AgMgTe$_2$ (Amm2) by r2SCAN+rVV10 => minimum Mg–Te interatomic distance 2.84 Å, minimum Ag–Te interatomic distance 2.87 Å
Sc$_2$Ir$_3$Al$_9$ (Cmcm) by DFT-r2SCAN => n(Sc 3d) per atom summed over filled states 2.0, centroid of the occupied Sc 3d PDOS (E$_F$ = 0) -1.85 eV, n(Ir 5d) per atom summed over filled states 8.2, centroid of the occupied Ir 5d PDOS (E$_F$ = 0) -3.37 eV, n(Al 3p) per atom summed over filled states 2.2, centroid of the occupied Al 3p PDOS (E$_F$ = 0) -3.76 eV
Ti$_2$Ni$_{21}$B$_6$ (Fm$\bar{3}$m) by DFT-r2SCAN (remark: metallic, and in good metals electrons carry most of the heat) => Pugh's ratio B/G 2.45, longitudinal elastic wave velocity (v$_l$) 6.82 km s⁻¹, speed of sound (transverse waves) 3.51 km s⁻¹, Debye-averaged speed of sound 3.93 km s⁻¹, Debye temperature θ$_D$ 549 K, theoretical minimum κ$_L$ 1.7 W/(m·K)
Ca$_2$Nb$_2$O$_7$ (C2/m) by DFT-r2SCAN => E(VB) − E(VB−1) 0.02 eV
FeRh$_4$ZnGa$_2$ (P4/mmm) by DFT-r2SCAN => computed energy band gap 0.00 eV
BaRh$_2$AsP (I4mm) by DFT-r2SCAN => stiffness matrix element C$_{11}$ 166 GPa, stiffness matrix element C$_{12}$ 61.3 GPa, stiffness matrix element C$_{13}$ 60.2 GPa, stiffness matrix element C$_{33}$ 112 GPa, stiffness matrix element C$_{44}$ 36.5 GPa, stiffness matrix element C$_{66}$ 82.0 GPa
AuAg5Te4 (C2/m, #12) by r2SCAN+rVV10 => orbital-resolved DOS at E$_F$ for Ag 4d (eV⁻¹ per Ag atom) 0.095, orbital-resolved DOS at E$_F$ for Au 5d (eV⁻¹ per Au atom) 0.045, orbital-resolved DOS at E$_F$ for Te 5s (eV⁻¹ per Te atom) 0.016, orbital-resolved DOS at E$_F$ for Te 5p (eV⁻¹ per Te atom) 0.57
Ba3Pd2Bi7 (Cmmm) by r2SCAN+rVV10 => N(E$_F$) with SOC 0.55 per eV per atom
RhTi$_2$Se$_6$ (C2/m) by r2SCAN+rVV10 => ρλ along the worst axis 346 ×10⁻¹⁶ Ω m²
Bi2MnFeO6 (P1) by r2SCAN+U shifted to the HSE06 gap => photon energy hν at the 1 per micron onset of direct absorption 2.93 eV, computed absorption onset relative to the band gap 0.22 eV, photon energy hν at the 10 per micron onset of direct absorption 3.48 eV, direct optical absorption coefficient α at λ = 589 nm 0.00 per μm, η$_{max}$ of an ideal 0.5 μm thick solar cell (direct transitions only) 4.6 %
CaInTaO$_5$ (C2/c) by DFT-HSE06 => computed minimum direct band gap 4.55 eV, computed band gap with SOC 4.31 eV, computed direct band gap with SOC 4.56 eV
MnAgF4 (P21/c, #14) by r2SCAN+SOC => μ$_{orb}$ of Ag (spins ∥ b) 0.003 μ_B, μ$_{orb}$ of Mn (spins ∥ b) -0.019 μ_B, m$_L$(Ag) with the spin axis along [0.18 0 1] 0.005 μ_B, m$_L$(Mn) with the spin axis along [0.18 0 1] -0.014 μ_B
TaW$_2$ (Fmmm) by DFT-r2SCAN => unscreened Drude plasma frequency ħω_p 7.07 eV, minimum Drude plasma frequency over polarization directions 6.83 eV, localized surface plasmon resonance quality factor −ε$_1$/ε$_2$ at 633 nm 0.14, solar absorptance of an opaque sample 36 %, T$_{vis}$ of a 10 nm film 21 %, hyperbolic window width 0.00 eV
AcPaPt2Ge2 (P-3m1) by DFT-r2SCAN => N(E$_F$) with SOC 0.19 per eV per atom
RuPtCuSi (F$\bar{4}$3m) by DFT-r2SCAN => ⟨V$_{Bader}$⟩(Ru) 14.9 Å^3, ⟨V$_{Bader}$⟩(Pt) 17.3 Å^3, ⟨V$_{Bader}$⟩(Cu) 9.4 Å^3, ⟨V$_{Bader}$⟩(Si) 9.7 Å^3
CoNi$_2$Cu (R$\bar{3}$m) by DFT-HSE06 => computed energy band gap 0.00 eV